First-principles data

1. orthorhombic Cs3CdI5 (No. 62): r²SCAN+rVV10 formation energy from the elements -1.45 eV atom⁻¹
2. Sr6PdZn5 (Cmmm): r2SCAN meta-GGA formation energy from the elements -0.21 eV atom⁻¹